DFT results

formula & symmetry & case & theory & Curie temperature by the fit to orders [K] \\
\hline
Fe$_{3}$GaO$_{6}$ & Pna2$_{1}$, orthorhombic & transition: Curie & r2SCAN+U fit to orders, Monte Carlo & 332 \\
La$_{2}$W$_{2}$O$_{7}$ & I4$_{1}$/a, tetragonal & transition: Curie & r2SCAN+U fit to orders, Monte Carlo & 152 \\